Simulation summary

When an In atom (bonded to 5 O; 3.79 Å from the defect) at an O vacancy holding one H (charge -1; as H on metal; the missing O was bonded to 2 Ga and 1 Zn; nearest metals Ga at 1.8 Å, Zn at 1.9 Å, Ga at 2.7 Å, Ga at 3.1 Å and Ga at 3.4 Å) in non-crystalline In–Ga–Zn oxide with [In]:[Ga]:[Zn] = 1:1:4 is calculated with LAK on r²SCAN geometries (remark: such values missed their lab check, which had only other elements; a learned potential made the glass; it may ionize in a larger cell; metals trap two of the electrons, and in HSE06 such forms are almost never as stable as charge +1), the QCC C_Q for In-115 is 210 MHz.
When an O atom (neighbours Ga at 1.83 Å (which has 3 O), Ga at 1.87 Å (4 O), Zn at 1.99 Å (4 O); 2.79 Å from the defect) at an O vacancy (charge +1; the missing O was bonded to 3 Ga; nearest metals Ga at 1.7 Å, Ga at 1.7 Å, Zn at 3.1 Å, Ga at 3.3 Å and Zn at 3.3 Å) in non-crystalline In–Ga–Zn oxide with [In]:[Ga]:[Zn] = 1:3:2 is calculated with LAK on r²SCAN geometries (remark: not checked against measurements; a learned potential made the glass; this form is never the stable one in HSE06), the isotropic component of the ¹⁷O hyperfine tensor is -32.5 MHz, the ¹⁷O hyperfine tensor eigenvalue closest to zero is -21.9 MHz, the ¹⁷O hyperfine coupling Ayy (intermediate-magnitude principal value) is -22.2 MHz and the principal value of A(¹⁷O) with the largest magnitude is -53.5 MHz.